Calculated properties

According to DFT (PBEsol), the (010) surface of TiIrSi2 (space group P21/m) (8.0 Å film) has a vacuum work function of 4.85 eV. At the r2SCAN meta-GGA level, the neutral Sc vacancy in tetragonal AlScN₂ (space group P-4m2, no. 115) (32-atom cell, from the pure elements) (remark: doubtful: it includes the strain energy of another functional's geometry) shows a formation energy of 8.79 eV. At the r2SCAN meta-GGA level, Hf3ZrSn4S16 (space group P2/m) shows a CBM effective mass of 0.25 m_e. According to DFT-LDA, a sheet of monoclinic YCI (space group C2/m, no. 12) (1 layer) has a cleavage energy Ecl of 0.16 J/m².